Crystal & Space group & Case & Functional & (+1/-1) defect level above the top of the valence band [eV] & (+1/-1) defect level below the bottom of the conduction band [eV] \\
\hline
Li4SeO5 & C2/c & Zn on Li's site, site 8f at 0.2 0.34 0.15 & hybrid DFT (HSE06) & 3.46 & 1.35 \\